Calculated properties

According to SOGGA, trigonal Ta₃V₇FeAl (space group P3m1) has an enthalpy of formation of -0.14 eV atom⁻¹.

According to r2SCAN+SOC, trigonal HfZr₃Sb₂P₂ (space group P3m1) (remark: doubtful: it includes the strain energy of another functional's geometry) has an enthalpy of formation of -1.25 eV atom⁻¹.